First-principles data

Q: What does GGA-PBEsol give for AgNiPI (space group R3m)?
A: The density of states within about 0.2 eV of the Fermi level is 0.544 states/eV per atom and the mean Fermi velocity is 3.366 10⁵ m/s.

Q: What does GGA-PBE give for Nb2CO (space group R-3m)?
A: The volume is 11.6 Å³/atom.

Task: estimate the GGA-PBE result for ZnCdCu2F8 (space group I422).
Answer: volume 12.0 Å³/atom

Task: estimate the GGA-PBEsol result for Sr2CdInBi4 (space group I-4m2).
Answer: computed band gap 0.00 eV